Calculated properties

According to r2SCAN, Mo4GaSnC2 in P-6m2 has an imaginary part of the interband dielectric function at 3 eV of 15 and an imaginary part of the interband dielectric function at 5 eV of 12. According to r²SCAN+rVV10, Ba2Au3SnSb4 in P-4m2 has an imaginary part of the interband dielectric function at 3 eV of 14 and an imaginary part of the interband dielectric function at 5 eV of 6.2. According to r2SCAN, NdMn2Si2 in I4/mmm has an imaginary part of the interband dielectric function at 0.5 eV of 19, an imaginary part of the interband dielectric function at 0.75 eV of 23, an imaginary part of the interband dielectric function at 1 eV of 19, an imaginary part of the interband dielectric function at 1.25 eV of 20, an imaginary part of the interband dielectric function at 1.5 eV of 18 and an imaginary part of the interband dielectric function at 2 eV of 17. At the r²SCAN+rVV10 level, Y2GaBi in Cmcm shows an imaginary part of the interband dielectric function at 0.5 eV of 16, an imaginary part of the interband dielectric function at 0.75 eV of 17, an imaginary part of the interband dielectric function at 1 eV of 21, an imaginary part of the interband dielectric function at 1.25 eV of 14, an imaginary part of the interband dielectric function at 1.5 eV of 14 and an imaginary part of the interband dielectric function at 2 eV of 16. At the r2SCAN level, L11 PtCu in R-3m shows an imaginary part of the interband dielectric function at 3 eV of 11 and an imaginary part of the interband dielectric function at 5 eV of 5.0. According to r2SCAN, TaRu3Ga2 in P4/mmm has an imaginary part of the interband dielectric function at 0.5 eV of 21, an imaginary part of the interband dielectric function at 0.75 eV of 8.8, an imaginary part of the interband dielectric function at 1 eV of 8.1, an imaginary part of the interband dielectric function at 1.25 eV of 11, an imaginary part of the interband dielectric function at 1.5 eV of 11 and an imaginary part of the interband dielectric function at 2 eV of 19. At the r2SCAN level, PdAu in Pmma shows an imaginary part of the interband dielectric function at 0.5 eV of 33, an imaginary part of the interband dielectric function at 0.75 eV of 43, an imaginary part of the interband dielectric function at 1 eV of 38, an imaginary part of the interband dielectric function at 1.25 eV of 27, an imaginary part of the interband dielectric function at 1.5 eV of 22 and an imaginary part of the interband dielectric function at 2 eV of 17. According to r2SCAN, Y5Sn4 in P63/mcm has an imaginary part of the interband dielectric function at 0.5 eV of 57, an imaginary part of the interband dielectric function at 0.75 eV of 44, an imaginary part of the interband dielectric function at 1 eV of 20, an imaginary part of the interband dielectric function at 1.25 eV of 15, an imaginary part of the interband dielectric function at 1.5 eV of 14 and an imaginary part of the interband dielectric function at 2 eV of 18. According to r2SCAN, LaPdGa5 in P4/mmm has an imaginary part of the interband dielectric function at 0.5 eV of 60, an imaginary part of the interband dielectric function at 0.75 eV of 40, an imaginary part of the interband dielectric function at 1 eV of 29, an imaginary part of the interband dielectric function at 1.25 eV of 31, an imaginary part of the interband dielectric function at 1.5 eV of 29 and an imaginary part of the interband dielectric function at 2 eV of 29. At the r2SCAN level, Cr2IrB2 in Immm shows an imaginary part of the interband dielectric function at 0.5 eV of 49, an imaginary part of the interband dielectric function at 0.75 eV of 35, an imaginary part of the interband dielectric function at 1 eV of 41, an imaginary part of the interband dielectric function at 1.25 eV of 30, an imaginary part of the interband dielectric function at 1.5 eV of 23 and an imaginary part of the interband dielectric function at 2 eV of 24. According to r2SCAN, Rh3In4 in R-3m has an imaginary part of the interband dielectric function at 0.5 eV of 45, an imaginary part of the interband dielectric function at 0.75 eV of 26, an imaginary part of the interband dielectric function at 1 eV of 15, an imaginary part of the interband dielectric function at 1.25 eV of 26, an imaginary part of the interband dielectric function at 1.5 eV of 24 and an imaginary part of the interband dielectric function at 2 eV of 14. At the r2SCAN level, Pd2AuAl2 in P4/mbm shows an imaginary part of the interband dielectric function at 0.5 eV of 38, an imaginary part of the interband dielectric function at 0.75 eV of 27, an imaginary part of the interband dielectric function at 1 eV of 19, an imaginary part of the interband dielectric function at 1.25 eV of 12, an imaginary part of the interband dielectric function at 1.5 eV of 9.5 and an imaginary part of the interband dielectric function at 2 eV of 15. At the r²SCAN+rVV10 level, CaRhBi2 in P4/nmm shows an imaginary part of the interband dielectric function at 0.5 eV of 34, an imaginary part of the interband dielectric function at 0.75 eV of 25, an imaginary part of the interband dielectric function at 1 eV of 46, an imaginary part of the interband dielectric function at 1.25 eV of 22, an imaginary part of the interband dielectric function at 1.5 eV of 15 and an imaginary part of the interband dielectric function at 2 eV of 15. According to r2SCAN, SrNiAlSi2 in I-4m2 has an imaginary part of the interband dielectric function at 0.5 eV of 4.5, an imaginary part of the interband dielectric function at 0.75 eV of 21, an imaginary part of the interband dielectric function at 1 eV of 21, an imaginary part of the interband dielectric function at 1.25 eV of 14, an imaginary part of the interband dielectric function at 1.5 eV of 17 and an imaginary part of the interband dielectric function at 2 eV of 17. According to r2SCAN, Y2Ga6Al in P-3m1 has an imaginary part of the interband dielectric function at 0.5 eV of 95, an imaginary part of the interband dielectric function at 0.75 eV of 77, an imaginary part of the interband dielectric function at 1 eV of 51, an imaginary part of the interband dielectric function at 1.25 eV of 44, an imaginary part of the interband dielectric function at 1.5 eV of 35 and an imaginary part of the interband dielectric function at 2 eV of 29. According to r2SCAN, CaPd4Ag in F-43m has an imaginary part of the interband dielectric function at 3 eV of 9.2 and an imaginary part of the interband dielectric function at 5 eV of 4.1.